Simulation summary

| Formula | System | Functional | Remark | Result |
|---|---|---|---|---|
| wurtzite-phase CdS (P6_3mc) with an In concentration of 5.5×10²⁰ cm⁻³ (2.78% of the Cd sites) | ordered doping with neutral centers, lattice parameters constrained to undoped r2SCAN+rVV10 values, excluding spin-orbit coupling | r2SCAN meta-GGA | the same calculation in HSE06 missed its lab check | Fermi energy referenced to the VBM 2.495 eV; absorption-edge blueshift 0.980 eV; m*e,opt 0.391 mₑ; unscreened plasma frequency 1.40 eV |
| heavily sulfur-doped InN (P63mc, 6.25% of the nitrogen replaced, 2.0×10²¹ dopant atoms/cm³) | without spin-orbit coupling, periodic arrangement of neutral dopant atoms, undoped bulk r2SCAN cell dimensions | TASK on r2SCAN geometries | the same calculation in HSE06 missed its lab check | Fermi energy referenced to the VBM 2.593 eV; absorption-edge blueshift 2.282 eV; m*e,opt 0.529 mₑ; unscreened plasma frequency 2.29 eV |
| InN (P63mc) with Se on 6.25% of the N sites (2.0×10²¹ cm⁻³) | periodic array of neutral dopants, at the undoped r2SCAN lattice, no spin-orbit coupling | r2SCAN meta-GGA | the same calculation in HSE06 missed its lab check | Fermi energy referenced to the VBM 2.090 eV; absorption-edge blueshift 2.289 eV; m*e,opt 0.580 mₑ; unscreened plasma frequency 2.18 eV |
| AlAs (F-43m) with Se replacing 1.56% of the As atoms (3.4×10²⁰ cm⁻³) | without spin-orbit coupling, periodic arrangement of neutral dopant atoms, undoped bulk r2SCAN cell dimensions | HSE06 on r2SCAN geometries | this method missed its lab check | Fermi energy referenced to the VBM 2.288 eV; m*e,opt 0.363 mₑ; unscreened plasma frequency 1.14 eV |
| crystalline BAs (F-43m) containing 6.25 Te_As impurities per hundred As sites (2.3×10²¹ cm⁻³) | without spin-orbit coupling, periodic arrangement of neutral dopant atoms, undoped bulk r2SCAN cell dimensions | LAK on r2SCAN geometries | the same calculation in HSE06 missed its lab check | Fermi energy referenced to the VBM 2.069 eV; m*e,opt 0.423 mₑ; unscreened plasma frequency 2.73 eV |
| GaSb (F-43m) with Se replacing 1.56% of the Sb atoms (2.7×10²⁰ cm⁻³) | ordered doping with neutral centers, lattice parameters constrained to undoped r2SCAN+rVV10 values, excluding spin-orbit coupling | LAK on r2SCAN geometries | the same calculation in HSE06 missed its lab check; the sampled k-points may miss some valleys | Fermi energy referenced to the VBM 1.097 eV; absorption-edge blueshift 0.374 eV; m*e,opt 0.166 mₑ; unscreened plasma frequency 1.51 eV |
| α-Ga2O3 (R-3c) with Ce on 6.25% of the Ga sites (2.6×10²¹ cm⁻³) | periodic array of neutral dopants, at the undoped r2SCAN lattice, no spin-orbit coupling | LAK on r2SCAN geometries | the same calculation in HSE06 missed its lab check; the band is ill-defined, so it's taken as rigid; dopant states pin the Fermi level, so the carrier count is an estimate | Fermi energy referenced to the VBM 4.339 eV |
| InN:Ge (P6_3mc, N_Ge = 4.5×10²⁰ cm⁻³, substitutional on 1.39% of the In sublattice) | without spin-orbit coupling, periodic arrangement of neutral dopant atoms, undoped bulk r2SCAN cell dimensions | r2SCAN meta-GGA | the same calculation in HSE06 missed its lab check | Fermi energy referenced to the VBM 1.308 eV; absorption-edge blueshift 1.344 eV; m*e,opt 0.335 mₑ; unscreened plasma frequency 1.35 eV |
| phosphorus-doped β-Ga₂O₃ (C2/m) at a doping level of 6.3×10²⁰ cm⁻³ (1.67% of the gallium sites) | periodically repeated neutral dopants, site with 4 O neighbors and point symmetry m, r2SCAN lattice constants of the pristine host, no SOC | LAK on r2SCAN geometries | the same calculation in HSE06 missed its lab check | Fermi energy referenced to the VBM 4.381 eV; absorption-edge blueshift 1.148 eV; m*e,opt 0.460 mₑ; unscreened plasma frequency 1.95 eV |
| cubic ZnS (F-43m) with a 3.12% I fraction on the S sublattice (8.0×10²⁰ cm⁻³) | without spin-orbit coupling, periodic arrangement of neutral dopant atoms, undoped bulk r2SCAN cell dimensions | TASK on r2SCAN geometries | the same calculation in HSE06 missed its lab check; the sampled k-points may miss some valleys | Fermi energy referenced to the VBM 4.529 eV; absorption-edge blueshift 0.833 eV |
| α-Ga₂O₃ (R-3c) with Si/(Si+Ga) = 3.12% (1.3×10²¹ cm⁻³) | without spin-orbit coupling, periodic arrangement of neutral dopant atoms, undoped bulk r2SCAN cell dimensions | TASK on r2SCAN geometries | the same calculation in HSE06 missed its lab check | Fermi energy referenced to the VBM 5.702 eV; m*e,opt 0.451 mₑ; unscreened plasma frequency 1.99 eV |
| ZnO (P63mc) with Ge on 2.78% of the Zn sites (1.2×10²¹ cm⁻³) | periodic array of neutral dopants, at the undoped r2SCAN lattice, site symmetry 3m, no spin-orbit coupling | r2SCAN meta-GGA | the same calculation in HSE06 missed its lab check; another form is close in energy, and other methods may prefer it; the Fermi level is uncertain | Fermi energy referenced to the VBM 2.718 eV; absorption-edge blueshift 1.698 eV |
| W-doped InGaZnO₄ (R3m, 4% of In sites, 4.9×10²⁰ cm⁻³) | Ga and Zn in different layers, q = 0 dopant with periodic images, r2SCAN lattice of the undoped host, site point group 3m, no SOC | r2SCAN meta-GGA | the same calculation in HSE06 missed its lab check; dopant states pin the Fermi level, so the carrier count is an estimate | Fermi energy referenced to the VBM 2.424 eV; absorption-edge blueshift 0.681 eV; m*e,opt 0.339 mₑ; unscreened plasma frequency 1.20 eV |
| ZnO:Ge (P6_3mc, N_Ge = 8.8×10²⁰ cm⁻³, substitutional on 2.08% of the Zn sublattice) | non-SOC calculation, ordered array of charge-neutral dopants, undoped r2SCAN cell parameters, dopant point group 3m | LAK on r2SCAN geometries | the same calculation in HSE06 missed its lab check; the Fermi level is uncertain | Fermi energy referenced to the VBM 2.778 eV; absorption-edge blueshift 1.494 eV |
| GaSb (F-43m) with Si replacing 1.56% of the Ga atoms (2.7×10²⁰ cm⁻³) | ordered doping with neutral centers, lattice parameters constrained to undoped r2SCAN+rVV10 values, excluding spin-orbit coupling | TASK on r2SCAN geometries | the same calculation in HSE06 missed its lab check; the sampled k-points may miss some valleys | Fermi energy referenced to the VBM 1.303 eV; absorption-edge blueshift 0.431 eV; m*e,opt 0.164 mₑ; unscreened plasma frequency 1.52 eV |
| InGaZnO4 (R3m) with B on 6.25% of the Zn sites (7.7×10²⁰ cm⁻³) | crystal with Ga and Zn in separate layers, periodic array of neutral dopants, at the undoped r2SCAN lattice, site symmetry m, no spin-orbit coupling | r2SCAN meta-GGA | the same calculation in HSE06 missed its lab check; another form is close in energy, and other methods may prefer it | Fermi energy referenced to the VBM 2.723 eV; absorption-edge blueshift 0.983 eV; m*e,opt 0.395 mₑ; unscreened plasma frequency 1.64 eV |
| AlP (F-43m) with Sn replacing 1.56% of the Al atoms (3.8×10²⁰ cm⁻³) | without spin-orbit coupling, periodic arrangement of neutral dopant atoms, undoped bulk r2SCAN cell dimensions | HSE06 on r2SCAN geometries | this method missed its lab check | Fermi energy referenced to the VBM 2.491 eV; m*e,opt 0.377 mₑ; unscreened plasma frequency 1.18 eV |
| AlAs (F-43m) with S on 6.25% of the As sites (1.4×10²¹ cm⁻³) | periodic array of neutral dopants, at the undoped r2SCAN lattice, no spin-orbit coupling | HSE06 on r2SCAN geometries | this method missed its lab check | Fermi energy referenced to the VBM 2.590 eV; m*e,opt 0.418 mₑ; unscreened plasma frequency 2.12 eV |
| MgZnO₂ (Pmc2₁) containing 6.6×10²⁰ cm⁻³ Hf dopants on Mg sites (Hf occupancy of 3.12% of the Mg sites) | atomically ordered alloy, neutral dopants on a regular lattice, r2SCAN cell of the dopant-free crystal, SOC off | LAK on r2SCAN geometries | the same calculation in HSE06 missed its lab check; the Fermi level is uncertain | Fermi energy referenced to the VBM 3.866 eV; absorption-edge blueshift 1.022 eV |
| Si₃Ge (P-4m2 phase) in which phosphorus substitutes for 0.521% of the silicon (1.9×10²⁰ P atoms per cubic centimeter) | ordered-alloy host, neutral dopant superlattice, 4 Si nearest neighbors, lattice fixed at the undoped r2SCAN value, -42m site, without SOC | TASK on r2SCAN geometries | the same calculation in HSE06 missed its lab check; another form is close in energy, and other methods may prefer it; the sampled k-points may miss some valleys | Fermi energy referenced to the VBM 1.010 eV; m*e,opt 0.445 mₑ; unscreened plasma frequency 0.764 eV |
| wurtzite-phase CdSe (P6_3mc) with an In concentration of 4.9×10²⁰ cm⁻³ (2.78% of the Cd sites) | ordered doping with neutral centers, lattice parameters constrained to undoped r2SCAN+rVV10 values, excluding spin-orbit coupling | HSE06 on r2SCAN geometries | this method missed its lab check | Fermi energy referenced to the VBM 2.524 eV; absorption-edge blueshift 1.124 eV; m*e,opt 0.327 mₑ; unscreened plasma frequency 1.44 eV |
| Si-substituted α-Ga₂O₃ (R-3c, 1.56% Si on the Ga site, 6.5×10²⁰ cm⁻³) | without spin-orbit coupling, periodic arrangement of neutral dopant atoms, undoped bulk r2SCAN cell dimensions | TASK on r2SCAN geometries | the same calculation in HSE06 missed its lab check | Fermi energy referenced to the VBM 5.356 eV; m*e,opt 0.389 mₑ; unscreened plasma frequency 1.52 eV |
| In2O3 (Ia-3) with Sb on 1.56% of the In sites (4.8×10²⁰ cm⁻³) | periodic array of neutral dopants, site beside 6 O, at the undoped r2SCAN lattice, no spin-orbit coupling | r2SCAN meta-GGA | the same calculation in HSE06 missed its lab check; the Fermi level is uncertain | Fermi energy referenced to the VBM 2.736 eV; absorption-edge blueshift 1.103 eV |
| Ia-3 phase of In₂O₃ with rhenium incorporated at 3.12% of its indium sites (9.5×10²⁰ dopants per cm³) | r2SCAN cell dimensions of the dopant-free crystal, periodic neutral dopants on 6-coordinate sites with O ligands, local point group -3, spin-orbit effects excluded | HSE06 on r2SCAN geometries | this method missed its lab check | Fermi energy referenced to the VBM 3.767 eV; absorption-edge blueshift 1.181 eV; m*e,opt 0.383 mₑ; unscreened plasma frequency 1.85 eV |